Computed values

N on O's site in amorphous In-Ga-Zn oxide (In:Ga:Zn = 1:4:1), at an O site originally bonded to Ga at 1.81 Å, Ga at 1.93 Å, Ga at 1.94 Å by HSE (remark: a learned potential made the glass; not checked against measurements, and a related check on crystals missed; one site in one model; includes a lasting rearrangement of the glass) => transition level above valence band (+1/-1) 1.80 eV
α-Al2O3 (R-3c), B on O's site by HSE (remark: a charge may not be stable; the host's gap may be too narrow) => transition level above valence band (+1/0) 4.79 eV, transition level below conduction band (+1/0) 3.32 eV, transition level above valence band (0/-1) 4.90 eV, transition level below conduction band (0/-1) 3.21 eV
2H-WSe2 (P63/mmc), interstitial P by HSE (remark: a lower state may be missing; this method missed its lab check) => transition level above valence band (0/-1) 0.38 eV, transition level below conduction band (0/-1) 1.14 eV
amorphous Si2N2O with one added Al atom, average of the lowest-energy sites of the cells by r²SCAN (remark: not checked against measurements; a learned potential made the glass; charge or spin leaves the guest in some cells; the guest binds to a flaw of the glass in some cells) => transition level above valence band (+1/0) 2.03 eV
As2Se3 (#12), Sn_As defect, at the 4i position with 6 Se nearest neighbours at 2.68 Å on average by r²SCAN+rVV10 with HSE06 band edges (remark: may be too deep; only probably shallow; this method missed its lab check) => transition level above valence band (+1/0) 0.96 eV, transition level below conduction band (+1/0) 0.10 eV
B-Ta2O5 (#15), In_Ta defect by r²SCAN with HSE06 band edges + a polaron self-interaction correction (remark: the host's gap is unsure; the carriers probably lie mostly on the host's atoms) => transition level above valence band (-1/-2) 1.26 eV, transition level below conduction band (-1/-2) 3.48 eV
rhombohedral AlLaO3, (F_O–H_i) defect complex, most stable configuration of each charge state by HSE (remark: the pair may not be bound; not checked against measurements) => transition level above valence band (+2/0) 3.85 eV
hexagonal La2O3 (#164), H_i defect, overall spin moment 1 μB when the defect charge is 0, 0 μB when it is -1, metastable arrangement when it is 0 by r²SCAN (remark: one charge is never the lowest (negative U); this method missed its lab check) => transition level above valence band (0/-1) 1.16 eV, transition level below conduction band (0/-1) 3.06 eV
zinc-blende GaP (F-43m), interstitial Ga, in its lowest form at each charge by r²SCAN (remark: one charge would lose its carrier to a band; not checked against measurements) => transition level above valence band (+3/+2) -0.07 eV, pressure coefficient of the transition level's height above the valence band (+3/+2) -14 meV/GPa, pressure coefficient of the transition level's depth below the conduction band (+3/+2) -5 meV/GPa
adatom of H on free-standing monolayer WS2 (2H) under 4% biaxial tension by r²SCAN+rVV10 with spin–orbit coupling (remark: depends on the cell's size; the same atoms are lower as another defect; such values missed their lab check) => transition level above valence band (0/-1) 1.51 eV, transition level below conduction band (0/-1) -0.53 eV, transition level relative to the vacuum level (0/-1) -4.16 eV
diamond cubic Si (Fd-3m), N on Si's site next to a vacancy of Si, net spin 0 μB at charge +1 and 1 μB at charge 0 by HSE => transition level above valence band (+1/0) 0.20 eV, transition level below conduction band (+1/0) 0.94 eV
amorphous Zr2Al2O7 with one added Mo atom, average of the lowest-energy sites of the cells by r²SCAN (remark: not checked against measurements; a learned potential made the glass) => transition level above valence band (+6/+5) 0.43 eV, transition level above valence band (+5/+4) 0.97 eV, transition level above valence band (+4/+3) 1.77 eV, transition level above valence band (+3/+2) 2.82 eV, transition level above valence band (+2/+1) 3.14 eV, transition level above valence band (+1/0) 3.31 eV
substrate-free 1L-SnO with one adsorbed O atom by rev-vdW-DF2 (remark: one charge is never the lowest in HSE06 (negative U); such values missed their lab check) => transition level above valence band (0/-1) 2.21 eV, transition level below conduction band (0/-1) 0.83 eV, transition level relative to the vacuum level (0/-1) -3.37 eV, transition level above valence band (-1/-2) 1.93 eV, transition level below conduction band (-1/-2) 1.12 eV, transition level relative to the vacuum level (-1/-2) -3.66 eV
beta-Si3N4 (P63/m), Bi on Si's site by HSE (remark: spin-orbit coupling matters here, and is left out; a charge may not be stable; the host's gap may be too narrow; this method missed its lab check) => transition level above valence band (-1/-2) 4.85 eV, transition level below conduction band (-1/-2) 0.91 eV, transition level above valence band (-2/-3) 5.07 eV, transition level below conduction band (-2/-3) 0.70 eV
rhombohedral Bi2Te3 (R-3m), B on Te's site, on the 6c site with 3 Bi + 2 Te neighbours at a mean 3.36 Å by HSE (remark: spin-orbit coupling matters here, and is left out; this method missed its lab check) => transition level above valence band (+3/-1) 0.36 eV, transition level below conduction band (+3/-1) 0.48 eV
ZnInGaO4 (R3m), Be on Zn's site by DD-RSH-CAM (remark: a charge may not be stable; the host's gap may be too wide) => transition level above valence band (+4/+3) 0.08 eV, transition level below conduction band (+4/+3) 4.38 eV
Mo interstitial defect in hydrogenated a-C with 36 at.% H, average of the lowest-energy sites of the cells by PBEsol on r²SCAN geometries (remark: not checked against measurements; the glass is a bond-switching model; an electronic state is unsure) => transition level above valence band (+1/0) 0.21 eV
chlorine adatom on free-standing single-layer 1T-HfSe2 by rev-vdW-DF2 (remark: depends on the cell's size; one charge is never the lowest in HSE06 (negative U); such values missed their lab check) => transition level above valence band (+1/0) -0.42 eV, transition level below conduction band (+1/0) 0.99 eV, transition level relative to the vacuum level (+1/0) -6.11 eV
interstitial Ni in a-SiN:H with 20 at.% H, average of the lowest-energy sites of the cells by PBEsol on r²SCAN geometries (remark: not checked against measurements; the glass is a bond-switching model) => transition level above valence band (+1/0) 1.06 eV
cubic perovskite TiSrO3, F_i defect by HSE (remark: a lower state may be missing; the host's gap is unsure; this method missed its lab check) => transition level above valence band (+1/-1) 2.13 eV, transition level below conduction band (+1/-1) 1.20 eV
rutile MgF2, Cu_i defect by r²SCAN with HSE06 band edges (remark: a lower state may be missing; less sure for a partly filled d or f shell; a charge may not be stable; the host's gap may be too narrow) => transition level above valence band (+1/0) 7.71 eV, transition level below conduction band (+1/0) 1.76 eV, transition level above valence band (0/-1) 7.75 eV, transition level below conduction band (0/-1) 1.71 eV
2H-MoS2, B_Mo defect by HSE (remark: not checked against measurements) => transition level above valence band (0/-1) 0.30 eV, transition level below conduction band (0/-1) 1.15 eV, transition level above valence band (-1/-2) 1.06 eV, transition level below conduction band (-1/-2) 0.39 eV
ferroelectric orthorhombic HfO2, V_O defect, at the O site with 4 Hf neighbors (average distance 2.18 Å), spin moment 0 μB in the +2 charge state and 1 μB in the +1 charge state, with the +1 charge state in a metastable structure by HISS (remark: this method missed its lab check) => transition level above valence band (+2/+1) 4.40 eV, transition level below conduction band (+2/+1) 2.57 eV
HfZrO4 (P-1), Ti on Zr's site, an ordered alloy by G₀W₀@r²SCAN + r²SCAN relaxation energies (remark: less sure for a partly filled d or f shell; the host's gap may be too narrow; not converged with the cell's size; not checked against measurements) => transition level above valence band (0/-1) 3.92 eV